DFT results

Q: What does r2SCAN+D3(BJ)-ATM give for La2Ti2O7 (#12)?
A: The lowest ω_opt(Γ) (< 0 if imaginary) is 76.75 cm-1, the ε∞ (isotropic average) is 3.873 and the long-wavelength refractive index n∞ averaged over polarisation directions is 1.968.

Task: estimate the r²SCAN result for HfZr2Co3Zn3In3 (#44) ((001) biaxial strain, ε = +1%).
Answer: length of lattice vector a 4.541 Å, unit cell dimension b 13.62 Å, unit-cell parameter c 6.262 Å, density 9.249 g cm⁻³, mean nearest-neighbour distance 2.741 Å and minimum first-shell coordination distance d_min of Hf 2.726 Å